Calculated properties

When BeAlAsTe (R3m) (temperature: 300, grain: 20) is calculated with Boltzmann equation in PET-MAD, on a structure that the potential relaxed and DFT didn't, the mean lattice thermal conductivity at 300 K by the Boltzmann equation in a learned potential is 54.36 W/(m K), the lattice thermal conductivity in its best direction at 300 K by the Boltzmann equation in a learned potential is 58.09 W/(m K), the lattice thermal conductivity in its worst direction at 300 K by the Boltzmann equation in a learned potential is 46.90 W/(m K), the ratio of the best direction's lattice thermal conductivity to the worst's at 300 K by the Boltzmann equation in a learned potential is 1.24, the mean lattice thermal conductivity with one isotope of each element at 300 K by the Boltzmann equation in a learned potential is 62.93 W/(m K) and the mean width of the phonons, as a share of their frequency, at 300 K by the Boltzmann equation in a learned potential is 0.35 %.

We ran r2SCAN meta-GGA on Na8Li(CN2)3(N3)3 (R3m) and found that its static dielectric constant is 6.0.